tetragonal AlN2Ti (space group I41/amd), one S atom captured by the N monovacancy, S, neighbours: 3×Al, 3×Ti, 2×N / DFT (r2SCAN) / S LVM energy (lowest of 3 modes, fixed host): 48 meV / second-lowest of the three local vibrational mode energies of S (host atoms fixed): 55 meV / highest of the three localised-mode energies of sulfur (frozen host): 60 meV
Co (space group P63/mmc), S migration by the interstitial mechanism, ferromagnetic, at the highest saddle for diffusion within the (001) plane, S next to 6 Co, host Co displaced off the lattice sites / RPBE / lower S vibrational frequency ħω normal to the jump path in a rigid host lattice: 35 meV / vibrational quantum of S for the higher of two modes orthogonal to the reaction coordinate (rigid host): 70 meV